Calculated properties

rhombohedral Hf₂ZrS₆ (space group R-3) was studied in PBE, where its conduction-band effective mass equals 0.57 m0.

monoclinic Al₂PAs (space group Cm) was studied in PW91 (remark: doubtful), where its conduction-band effective mass equals 0.32 m0.

tetragonal BaSrTi₂O₆ (space group P4/mmm) ((110)-plane biaxial strain: -3%, cell clamped out of plane) was studied in PBE, where its conduction-band effective mass equals 0.55 m0.

Within PBE+D3(BJ), CdZnSi2O6 (space group R3) is found to have a conduction-band effective mass of 0.31 m0.

Within r2SCAN+rVV10, rhombohedral B₆O (space group R-3m) is found to have a conduction-band effective mass of 0.33 m0.

Within PBEsol, tetragonal Mg₂Zn₃O₅ (space group I-4m2) (under uniaxial strain of +1.5% in the [001] direction, other dimensions fixed) (remark: doubtful: the differences between the cells may be largely numerical noise or rounding) is found to have a conduction-band effective mass of 0.23 m0.

monoclinic CsGaTe₂ (space group C2/c) ((010)-plane biaxial strain: -3%, cell clamped out of plane) was studied in PBE+D3(BJ), where its conduction-band effective mass equals 0.34 m0.

trigonal InScO₃ (space group P3m1) (-1.2% (11-20) biaxial strain) was studied in GLLB-SC, where its conduction-band effective mass equals 0.41 m0.

Within vdW-DF-C09, ScY2Al3N6 (space group P3m1) (remark: doubtful) is found to have a conduction-band effective mass of 1.18 m0.

orthorhombic WMo₃Se₈ (space group Pmm2) (-0.75% (010) biaxial strain) was studied in r2SCAN+rVV10 (remark: doubtful), where its conduction-band effective mass equals 0.89 m0.

cubic SiGe₃C₄ (space group P-43m) (under uniaxial strain of +2% in the [001] direction, other dimensions fixed) was studied in r2SCAN+D3(BJ), where its conduction-band effective mass equals 0.37 m0.

tetragonal Ba₂ScNbO₆ (space group P4/mmm) was studied in r2SCAN (remark: doubtful), where its conduction-band effective mass equals 0.47 m0.

triclinic Hf₂ZrSn₃N₈ (space group P1) was studied in r2SCAN+D3(BJ)-ATM, where its conduction-band effective mass equals 0.29 m0.

SiC7 (space group P-43m) was studied in revPBE, where its conduction-band effective mass equals 0.41 m0.

A sheet of InS (-1.6% in-plane uniaxial strain perpendicular to the shortest lattice vector) was studied in PBEsol+D3(BJ), where its conduction-band effective mass equals 0.24 m0.

trigonal InGa₃Se₄ (space group P3m1) was studied in PBE+rVV10L, where its conduction-band effective mass equals 0.10 m0.